{"compound": "As1 Ba4 Cl1 Se2", "space_group": "P2/m", "method": "DFT (PBEsol)", "average electron effective mass [mₑ]": 0.34}
{"compound": "Fe4 Nb1 Pd1", "space_group": "F-43m", "method": "hybrid DFT (HSE06)", "volume [Å³ per atom]": 14}
{"compound": "GeSi7", "space_group": "P-4m2", "system": "+3% biaxial strain in the (001) plane", "method": "PET-OMat-S (machine-learned potential)", "lattice thermal conductivity (κxx + κyy + κzz)/3 at 300 K [W/mK]": 55.61, "κL perpendicular to c at 300 K [W/mK]": 67.26, "c-axis lattice thermal conductivity at 300 K [W/mK]": 32.31, "average κL at 300 K (isotopically pure) [W/mK]": 60.90}
{"compound": "Be2 Bi1 Sb3 Si2", "space_group": "C2", "method": "PET-OMAD-S (machine-learned potential)", "incompressibility [GPa]": 55}
{"compound": "AlB2-type ZrB2", "system": "+1% (10-10) biaxial strain, out-of-plane dimension fixed", "method": "DFT (PBEsol)", "lowest ω_opt(Γ) (< 0 if imaginary) [cm^-1]": 443.6}
{"compound": "Hg4 Mg2 S1 Se5", "space_group": "Cm", "system": "+1.5% (100) biaxial strain", "method": "DFT (PBEsol)", "strain energy per atom [meV atom⁻¹]": 2.528, "mean in-plane stress (negative in compression) [GPa]": 0.995}
{"compound": "RhSn2", "space_group": "I4/mcm", "method": "PBEsol+DMFT", "maximum dynamically screened moment of a d shell in the paramagnetic state [Bohr magnetons]": 0.049, "largest instantaneous d-shell moment m_inst [Bohr magnetons]": 1.151, "quasi-particle mass in units of the bare band mass": 1.057}
{"compound": "SnZn4Se5", "space_group": "I-4", "method": "DFT (PBEsol)", "Debye temperature (elastic) [K]": 133.7}
{"compound": "Br4 Cs1 Hf1 I2 Rb1", "space_group": "Cm", "method": "DFT (PBEsol)", "orientationally averaged electronic relative permittivity εr,∞": 3.787, "static refractive index n(0) averaged over directions": 1.946}
{"compound": "Ga1 Hf2 Sb3", "space_group": "P-4m2", "system": "under 6 GPa pressure", "method": "HISS", "DOS within ~0.2 eV of EF [states/eV per atom]": 0.246}
{"compound": "Cr1 Si1 Te3", "space_group": "R-3", "method": "DFT (r2SCAN)", "remark": "doubtful: it includes the strain energy of another functional's geometry", "ΔEf [eV/atom]": -0.3}
{"compound": "Li3 Lu1 Sc2 Te6", "space_group": "P-31m", "method": "LDA (VWN)", "remark": "doubtful: it includes the strain energy of another functional's geometry", "energy of mixing ΔE_mix (reference states: LiLuTe2 and LiScTe2, both in space group P-3m1) [meV atom⁻¹]": 2.592}
{"compound": "wurtzite-stannite Ag2ZnSiS4", "method": "DFT (r2SCAN)", "volume [Å³ per atom]": 21}
{"compound": "Ga2 Os1 Ti1", "space_group": "F-43m", "method": "DFT (LDA)", "DOS within ~0.2 eV of EF [states/eV per atom]": 0.205, "mean Fermi velocity ⟨vF⟩ [10⁵ m/s]": 2.778}
{"compound": "In1 Ni2 Pt2 Sc2 Zn1", "space_group": "P-4m2", "method": "optPBE-vdW", "remark": "doubtful: the cell and its end members may not have kept one structure", "energy of mixing ΔE_mix (reference states: ScPtNiZn and ScPtNiIn, both in space group I-4m2) [meV atom⁻¹]": 16.78}
{"compound": "TiAu3", "space_group": "Pm-3m", "method": "DFT (LDA)", "lowest ω_opt(Γ) (< 0 if imaginary) [cm^-1]": 55.08}
{"compound": "Hf1 S4 Se6 Sn4", "space_group": "P3m1", "method": "rVV10", "volume [Å³ per atom]": 25}
{"compound": "B1 N3 Zr4", "space_group": "Pm-3m", "method": "DFT (PBEsol)", "DOS within ~0.2 eV of EF [states/eV per atom]": 0.315, "Voigt–Reuss–Hill shear modulus [GPa]": 157.3, "VRH-averaged elastic modulus E [GPa]": 387.5, "elastic tensor component C11 [GPa]": 503.2, "elastic tensor component C12 [GPa]": 109.6, "elastic tensor component C44 [GPa]": 135.3}
{"compound": "Ge1 Si2", "space_group": "P-3m1", "system": "+1% (0001) biaxial strain", "method": "MACE-MPA-0 (machine-learned potential)", "volume [Å³ per atom]": 22}
{"compound": "schiavinatoite (BNbO4)", "method": "DFT (PBEsol)", "remark": "without LO-TO splitting", "top zone-centre optical mode [cm^-1]": 976}
{"compound": "K1 Li1 Mg1 Se2", "space_group": "I-4m2", "method": "DFT (PBEsol)", "direction-averaged hole mass mh (harmonic mean) [mₑ]": 0.903, "Voigt–Reuss–Hill shear modulus [GPa]": 10.51, "VRH-averaged elastic modulus E [GPa]": 27.51, "elastic tensor component C11 [GPa]": 59.31, "elastic tensor component C12 [GPa]": 7.98}
{"compound": "Ga4 Sc1 Ti2", "space_group": "I4/mmm", "method": "DFT (PBEsol)", "volume [Å³ per atom]": 16}
{"compound": "H1 Li1 Pd1", "space_group": "P4/mmm", "method": "DFT (r2SCAN)", "volume [Å³ per atom]": 10}
{"compound": "Br1 Ca4 I1 S1 Te1", "space_group": "P2/m", "method": "DFT (PBEsol)", "incompressibility [GPa]": 35}